Simulation summary

RPBE+D3 run on GeSSe, 2D slab, both in-plane lattice constants changed by +0.8% (remark: doubtful) finished: IP = 5.69 eV